r²SCAN+rVV10 gives an unsupported (-111) nanosheet comprising 6 cationic layers of m-ZrO2 (P21/c) (unpassivated, 44 Å² cell containing 2 Gd_Zr and 1 oxygen vacancy, dopants in the first cation layer at the surface) (remark: this method missed its lab check) a segregation energy from the film's middle (negative if favorable) of -1.038 eV per Gd.